C₁₄H₁₅AlBCl₄NO₂ [P1̄, triclinic] by r2SCAN+rVV10 shifted to the HSE06 gap → long-wavelength index of refraction 1.72, electronic part of the relative permittivity (εel) 2.98, refractive index n (λ = 589 nm) 1.76, Δn (long-wavelength limit) 0.293, birefringence value (Δn) at λ = 589 nm 0.339, Abbe number (νd) 24
I₄KSe₂ [P1, triclinic] by r2SCAN+rVV10 → mean net atomic charge of K from Bader analysis 0.83 e, mean net atomic charge of Se from Bader analysis -0.04 e, mean net atomic charge of I from Bader analysis -0.19 e
CrRhAs2 [Pmn21] by DFT-r2SCAN → shear modulus 65.8 GPa, E 169 GPa, Poisson's ratio 0.28, ρ 8.02 g/cm³, K 131 GPa, elastic anisotropy (universal index) 0.24
AgBaMg₂Zn [I4mm, tetragonal] by DFT-r2SCAN → B0 37 GPa